Calculated properties

We ran DD-RSH-CAM on ruthenium replacing aluminum (Ru$_\text{Al}$) in GaAl$_7$N$_8$ (Cm, No. 8) (ordered-alloy cell, site 4b, N coordination number 4, mean interatomic distance to these N atoms 1.89 Å) and found that its Ru–N nearest-neighbour bond length for charge 0 is 2.01 Å, its displacement of Ru from the lattice site in charge state 0 is 0.17 Å, its Ru–N nearest-neighbour bond length for charge -1 is 2.14 Å, its displacement of Ru from the lattice site in charge state -1 is 0.07 Å, its Ru–N nearest-neighbour bond length for charge -2 is 2.21 Å and its displacement of Ru from the lattice site in charge state -2 is 0.20 Å. When Ru on B's site in h-BN (P63/mmc) is calculated with DFT-HSE06, the Ru–N nearest-neighbour bond length for charge -2 is 1.98 Å, the displacement of Ru from the lattice site in charge state -2 is 1.07 Å, the Ru–N nearest-neighbour bond length for charge -3 is 2.00 Å and the displacement of Ru from the lattice site in charge state -3 is 0.99 Å.